Computed values

With AM05, we obtain for Sn2SSe (#166) a volume of 25.1 Å³ per atom. Calculations on Ba2TiTaO6 (#123) (under biaxial strain of -2.4% in the (100) plane) with DFT-PBEsol yield a volume of 12.8 Å³ per atom.